{"compound": "the reaction Rh(C2H4)2(acac)(g) + 9 O2(g) → Rh(s) + 9 CO2(g) + 11/2 H2(g) + 2 H2O(g)", "system": "acac: acetylacetonate", "method": "optB88-vdW//rev-vdW-DF2", "remark": "this method missed its lab check, putting depositions too far uphill", "electronic reaction energy [eV]": -35.92, "reaction free energy with each gas at 1 bar (200 °C) [eV]": -40.31, "reaction free energy with each gas at 1 bar (300 °C) [eV]": -41.05, "reaction free energy with each gas at 1 bar (400 °C) [eV]": -41.81}
{"compound": "the reaction MoI4(g) → Mo(s) + 4 I(g)", "method": "rev-vdW-DF2", "remark": "this method missed its lab check, putting depositions too far uphill", "electronic reaction energy [eV]": 5.45, "reaction free energy with each gas at 1 bar (200 °C) [eV]": 4.10, "reaction free energy with each gas at 1 bar (300 °C) [eV]": 3.81, "reaction free energy with each gas at 1 bar (400 °C) [eV]": 3.53}
{"compound": "IrF6(g) + 3 CH3CH2OH(g) → Ir(s) + 3 CH3CHO(g) + 6 HF(g)", "method": "optB88-vdW//rev-vdW-DF2", "remark": "this method missed its lab check, putting depositions too far uphill", "electronic reaction energy [eV]": -3.07, "reaction free energy with each gas at 1 bar (200 °C) [eV]": -7.01, "reaction free energy with each gas at 1 bar (300 °C) [eV]": -7.73, "reaction free energy with each gas at 1 bar (400 °C) [eV]": -8.47}
{"compound": "Ru(CH2CHCHCH2)(CO)3(g) + 11 H2O(g) → Ru(s) + 7 CO2(g) + 14 H2(g)", "method": "optB88-vdW//rev-vdW-DF2", "remark": "this method missed its lab check, putting depositions too far uphill", "electronic reaction energy [eV]": 3.18, "reaction free energy with each gas at 1 bar (200 °C) [eV]": -3.62, "reaction free energy with each gas at 1 bar (300 °C) [eV]": -4.53, "reaction free energy with each gas at 1 bar (400 °C) [eV]": -5.48}
{"compound": "the reaction Ni(iPr-amd)2(g) + 3/2 SiH3Cl(g) → NiSi(s) + 2 CH3CH(CH3)NC(CH3)NC(CH3)CH3(g) + 1/2 SiHCl3(g) + 3 H2(g)", "system": "iPr-amd: N,N'-diisopropylacetamidinate", "method": "rev-vdW-DF2", "remark": "this method missed its lab check, putting depositions too far uphill", "electronic reaction energy [eV]": -0.49, "reaction free energy with each gas at 1 bar (200 °C) [eV]": -2.97, "reaction free energy with each gas at 1 bar (300 °C) [eV]": -3.41, "reaction free energy with each gas at 1 bar (400 °C) [eV]": -3.84}
{"compound": "the reaction 4 RhAl(s) + RhH(PF3)4(g) → 4 AlF3(s) + 2 Rh2P(s) + RhP2(s) + 1/2 H2(g)", "method": "r2SCAN+rVV10//rev-vdW-DF2", "remark": "this method missed its lab check, putting depositions too far uphill", "electronic reaction energy [eV]": -18.99, "reaction free energy with each gas at 1 bar (200 °C) [eV]": -17.49, "reaction free energy with each gas at 1 bar (300 °C) [eV]": -17.17, "reaction free energy with each gas at 1 bar (400 °C) [eV]": -16.87}
{"compound": "reaction Ni(Me-amd)2(g) + 2/3 Si3H8(g) → NiSi2(s) + 2 HMe-amd(g) + 5/3 H2(g)", "system": "HMe-amd: N,N'-dimethylacetamidine, Me-amd: N,N'-dimethylacetamidinate", "method": "RPBE//rev-vdW-DF2", "remark": "this method missed its lab check, putting depositions too far uphill", "electronic reaction energy [eV]": -2.54, "reaction free energy with each gas at 1 bar (200 °C) [eV]": -3.43, "reaction free energy with each gas at 1 bar (300 °C) [eV]": -3.64, "reaction free energy with each gas at 1 bar (400 °C) [eV]": -3.84}
{"compound": "reaction MoBr4(g) + 4 SiH3N(CH3)2(g) → MoSi2(s) + 4 HN(CH3)2(g) + 2 SiBr2(g) + 4 H2(g)", "method": "rev-vdW-DF2", "remark": "this method missed its lab check, putting depositions too far uphill", "electronic reaction energy [eV]": -0.35, "reaction free energy with each gas at 1 bar (200 °C) [eV]": -3.11, "reaction free energy with each gas at 1 bar (300 °C) [eV]": -3.69, "reaction free energy with each gas at 1 bar (400 °C) [eV]": -4.26}
{"compound": "reaction TiCl4(g) + 52/9 [Al(CH3)2Cl]2(g) + 13/2 H2(g) → Al3Ti(s) + 13/9 Al(CH3)3(g) + 52/9 Al(CH3)Cl2(g) + 4/3 AlCl3(g) + 13 CH4(g)", "method": "r2SCAN+rVV10//rev-vdW-DF2", "remark": "this method missed its lab check, putting depositions too far uphill", "electronic reaction energy [eV]": -0.97, "reaction free energy with each gas at 1 bar (200 °C) [eV]": -5.62, "reaction free energy with each gas at 1 bar (300 °C) [eV]": -6.71, "reaction free energy with each gas at 1 bar (400 °C) [eV]": -7.75}